substitutional Cl on Al sites at the Σ3 (112)[1-10] STGB in CsCl-structured NiAl (areal solute density 1.24 atoms/nm²) was studied in r2SCAN meta-GGA, where its shortest Cl–Ni interatomic distance equals 2.32 Å, its shortest Cl–Al interatomic distance equals 2.52 Å, its Bader charge q_B of the Cl impurity equals -0.83 e and its expansion normal to the boundary relative to the clean boundary equals 0.03 Å.
Within r2SCAN meta-GGA, chlorine substituted for nickel at the (011) twin boundary in MnP-structured NiSi (areal solute density 1.51 atoms/nm²) is found to have a shortest Cl–Ni interatomic distance of 2.17 Å, a shortest Cl–Si interatomic distance of 2.21 Å, a Bader charge q_B of the Cl impurity of -0.83 e and an expansion normal to the boundary relative to the clean boundary of 0.24 Å.